First-principles data

DFT-PBEsol gives Ag$_8$SF$_6$ in R$\bar{3}$ a V/N of 16 Å³ per atom.
HISS+SOC gives Cd$_4$PdSr in P$\bar{6}$m2 a V/N of 24 Å³ per atom.
DFT-r2SCAN gives Zn$_2$PdRu in P4/mmm a V/N of 14 Å³ per atom.
DFT-HSE06 predicts that Al$_2$Pd in Fm$\bar{3}$m has a V/N of 17 Å³ per atom.